Computed values

MgCdZn2O4 (space group Amm2)
functional: PBE+D3
average electron effective mass: 0.19 m_0

cooperite (PtS), (101) slab, film 18.3 angstroms in thickness
functional: DFT (r2SCAN)
ionization potential (IP): 5.66 eV

C2 Si1 Ta1 (space group P3m1), vanadium atom occupying a tantalum lattice site (site 1 of 3), with 16.7% vanadium
functional: PW91
density of states within about 0.4 eV of the Fermi energy: 0.328 states/eV per atom

W2Mo2Se7Te (space group Pm), neutral Mo-on-Se antisite (site 2 of 7), 24-atom cell, from the pure elements
functional: rev-vdW-DF2
formation enthalpy: 4.78 eV

In2 Ni3 Sb2 (space group Cm)
functional: DFT (r2SCAN)
remark: doubtful: it includes the strain energy of another functional's geometry
formation energy per atom: -0.19 eV atom⁻¹

La1 O1 P1 Zn1 (space group Pmmn), O_i^{0}, 32-atom supercell, +0.5% in-plane biaxial strain, (100)-oriented in the ordered crystal's frame, pure-element reservoirs
functional: DFT (r2SCAN)
remark: doubtful: it includes the strain energy of another functional's geometry
formation enthalpy: -2.15 eV

monoclinic InSe, two-dimensional (2D) nanosheet, 2-layer-thick film
functional: DFT (LDA)
average electron effective mass: 0.32 m_0

Pb1 S1 Se1 Sn1(11-20) slab (space group R3m), film 4.3 angstroms in thickness
functional: DFT (PBE)
surface energy: 0.13 J m-2